Calculated properties

Within r²SCAN, a Zn atom (bonded to 5 O; 3.03 Å from the defect) at an O vacancy holding two H (charge +2; as one H on metal and a hydroxyl; the missing O was bonded to 3 In and 1 Zn; nearest metals Zn at 1.7 Å, In at 2.2 Å, In at 2.3 Å, In at 2.5 Å and Zn at 3.0 Å) in amorphous InGaZnO₄ (remark: such values missed their lab check; a learned potential made the glass) is found to have a ⁶⁷Zn NMR quadrupolar coupling parameter C_Q of 21.3 MHz and an asymmetry parameter of the nuclear quadrupole interaction of 0.53. Within HSE06, Siᵢ in low quartz (SiO₂) (net magnetization 0 μB (q = +2), 1 μB (q = +1), metastable geometry for q = +2) (remark: one vibration describes it poorly; such barriers missed their lab check, and real ones can be far lower) is found to have a Marcus electron-capture barrier, q = +2 of 0.29 eV, a classical hole trapping barrier from configuration-coordinate potential energy curves, defect charge +1 before capture of 0.64 eV and an Eb (Marcus), hole capture, q = +1 of 0.16 eV.